DFT results

Calculations on P4̅m2 InAlP2 with Ge at 1.4×10²¹ cm⁻³ on 6.25% of P sites (ordered alloy, periodic dopants in charge state q = 0, undoped lattice parameters from r2SCAN, w/o SOC) with LAK on r²SCAN geometries (remark: not checked against measurements; its carriers are neither clearly free nor bound; the valence band edge is ill-defined) yield a calculated mean energy of the minority-spin Ge p level in the gap (above the valence band edge) of 0.53 eV, a calculated bottom of the minority-spin Ge p level in the gap (above the valence band edge) of 0.40 eV, a calculated top of the minority-spin Ge p level in the gap (above the valence band edge) of 0.79 eV, a filling of the minority-spin Ge p level in the gap of 0.0 % and a share on Ge of the minority-spin Ge p level in the gap of 28 %.